Calculated properties

* CmO2 (space group Fm-3m, cubic), (110) face, d_slab = 9.5 Å: GGA-PBEsol mean nearest-neighbour distance 2.267 angstrom, separation of the film's two opposite outermost atomic planes 7.542 angstrom, minimum interatomic distance 2.219 angstrom
* ZrMoO4 (space group Cmmm, orthorhombic), (100) face, d_slab = 10.0 Å: r²SCAN mean nearest-neighbour distance 1.981 angstrom, separation of the film's two opposite outermost atomic planes 9.259 angstrom, minimum interatomic distance 1.892 angstrom
* Fe2CoPt (space group I-4m2), (100) surface, 5.4 Å film: GGA-PBEsol mean nearest-neighbour distance 2.498 angstrom, separation of the film's two opposite outermost atomic planes 3.643 angstrom, minimum interatomic distance 2.474 angstrom
* FeCo5 (space group Cmmm, orthorhombic), (010) face, d_slab = 15.8 Å: r²SCAN mean nearest-neighbour distance 2.461 angstrom, separation of the film's two opposite outermost atomic planes 14.20 angstrom, minimum interatomic distance 2.434 angstrom
* SrNi4P2 (space group P42/mnm, tetragonal), (001) face, d_slab = 7.0 Å: r²SCAN mean nearest-neighbour distance 2.329 angstrom, separation of the film's two opposite outermost atomic planes 6.359 angstrom, minimum interatomic distance 2.164 angstrom
* Ti2W2C3 (space group C2/m, monoclinic), (001) face, d_slab = 5.1 Å: r²SCAN mean nearest-neighbour distance 2.033 angstrom, separation of the film's two opposite outermost atomic planes 3.397 angstrom, minimum interatomic distance 1.950 angstrom
* YScIrNi (space group F-43m, cubic), (110) face, d_slab = 11.6 Å: r²SCAN mean nearest-neighbour distance 2.740 angstrom, separation of the film's two opposite outermost atomic planes 9.734 angstrom, minimum interatomic distance 2.636 angstrom
* ScTa4Fe5 (space group P4/mmm, tetragonal), (110) face, d_slab = 4.3 Å: GGA-PBEsol mean nearest-neighbour distance 2.399 angstrom, separation of the film's two opposite outermost atomic planes 2.357 angstrom, minimum interatomic distance 2.325 angstrom